crystal  case  method  remark  result
substitutional iron (Fe_Ga) with additional hydrogen near the a-SiO₂/a-InGaZnO₄ heterointerface  2.6 Å deep in a-InGaZnO₄, measured from interface 1  r2SCAN  one site in one model; one charge is only metastable; the glass itself may hold the carrier; not checked against measurements  transition level above valence band of amorphous InGaZnO4 (+1/0) 2.38 eV
oxygen-vacancy–hydrogen complex near the interface of an amorphous HfO₂ film on amorphous InGaZnO₄  6.3 Å deep in a-InGaZnO₄, measured from interface 1  TASK  one site in one model; the glass itself may hold the carrier; the passivant doesn't stay bonded at the defect; includes a wider rearrangement of the stack; its depth differs with its charge; the same calculation in HSE06 missed its lab check  transition level above valence band of amorphous InGaZnO4 (+3/+1) 1.66 eV